1. CuPt-ordered InGaP2 (R3m), on the lattice of InAlP2: revPBE mean electron effective mass 0.10 electron masses [lab value: InGaP2 (partially ordered, R3m): electron mass 0.08 m_e (film, from linear shift of interface free-electron to acceptor line in GaAs/InGaP2 heterostructure, magneto-photoluminescence)]
2. GaBO2Te (Cc): GGA-PBEsol formation energy -1.20 eV per atom
3. ZrNi4Zn (F-43m), -0.8% uniaxial strain along [001]: GGA-PBEsol volume 12.4 Å³ per atom
4. Li2TaNbO6 (R3), -0.8% biaxial strain in the (0001) plane: mBJ (remark: doubtful) mean electron effective mass 2.08 electron masses